DFT results

| compound | space group | case | theory | surface energy [J/m2] |
|---|---|---|---|---|
| Ni3 Pt2(001) slab | C2/m | slab thickness = 12.6 Å | PET-OMat-S (machine-learned potential) | 2.14 |